Simulation summary

[r2SCAN ΔSCF on r2SCAN+rVV10 geometries] Si(100)-p(2×2) (clean, buckled dimers), surface Si atom (bonded to 3 Si, and to C of the adsorbate; 0.2 Å below the adsorbate-free surface's top heavy atom) beside reacted GaEt3 (split into C4H10Ga (on Si) and C2H5 (on Si)), at a coverage of 0.85/nm² (remark: its lab check passed, but had no case like this; other products may be lower): Si 2p3/2 BE (vs. E_vac of the adsorbate-free surface, one-point calibration to experiment) = 104.60 eV, Si 2p3/2 BE shift from the substrate signal = 0.36 eV, Si 2p3/2 initial-state shift vs. the substrate line = 0.18 eV, final-state term of ΔEB(Si 2p3/2) relative to the substrate peak = 0.18 eV
[r2SCAN ΔSCF on r2SCAN+rVV10 geometries] amorphous SiO2 with 4.1 Si-CH3 per nm², surface Si atom (bonded to 3 O, and to Cl of the adsorbate; 1.2 Å below the adsorbate-free surface's top heavy atom) beside reacted Cl2 (split into CH3Cl (with CH3 from the slab, with no bond to the surface) and Cl (on Si)), coverage 0.69 per nm² (remark: its lab check passed, but had no case like this; one small patch, and a learned potential made the glass; other products may be lower): Si 2p3/2 BE (vs. E_vac of the adsorbate-free surface, one-point calibration to experiment) = 108.34 eV, Si 2p3/2 BE shift from the substrate signal = 0.26 eV, Si 2p3/2 initial-state shift vs. the substrate line = 0.29 eV, final-state term of ΔEB(Si 2p3/2) relative to the substrate peak = -0.03 eV